DFT results

Crystal  Symmetry  Method  Result
CrFe  Cmme, #67  r2SCAN  unscreened plasma energy of free electrons 4.61 eV; least unscreened plasma energy over polarisations 1.80 eV; lowest plasmon 10.31 eV; plasmonic quality −ε1/ε2 at 633 nm 0.01; sunlight absorbed by an opaque piece 34 %; daylight through a 10 nm film 13 %
Laves phase U2Fe3Ge  P63/mmc  r2SCAN  unscreened plasma energy of free electrons 2.41 eV; least unscreened plasma energy over polarisations 2.16 eV; lowest plasmon 16.50 eV; plasmonic quality −ε1/ε2 at 633 nm 0.10; sunlight absorbed by an opaque piece 39 %; daylight through a 10 nm film 17 %
AgPt$_2$Sc$_4$  R$\bar{3}$m, #166  r2SCAN  unscreened plasma energy of free electrons 3.27 eV; lowest plasmon 11.86 eV; plasmonic quality −ε1/ε2 at 633 nm 0.37; sunlight absorbed by an opaque piece 47 %; daylight through a 10 nm film 49 %; width of hyperbolic range 0.00 eV
Au$_2$Mg$_6$Pt  P$\bar{6}$2m, #189  r2SCAN  unscreened plasma energy of free electrons 6.39 eV; least unscreened plasma energy over polarisations 5.64 eV; lowest plasmon 9.21 eV; plasmonic quality −ε1/ε2 at 633 nm 1.1; sunlight absorbed by an opaque piece 22 %; daylight through a 10 nm film 26 %